Computed values

Compound  Symmetry  Functional  Cell volume per atom [Å3/atom]
Na2BeGe2O6  Fdd2  r2SCAN meta-GGA  12